DFT results

HSE06 gives NbCuSn (Pnma) (remark: doubtful: it includes the strain energy of another functional's geometry) a formation energy of -0.08 eV per atom.